First-principles data

r2SCAN+rVV10//rev-vdW-DF2 run on CH2CH2OH adsorbed on Ir(111) precovered with 1.9 hfac per nm², 1.61 nm² cell, hfac: hexafluoroacetylacetonate (remark: the same calculation in rev-vdW-DF2 missed its lab check on clean surfaces; the clean surface's cell may differ in width) finished: ΔΔE_ads vs. clean surface (positive = weaker binding) = -0.28 eV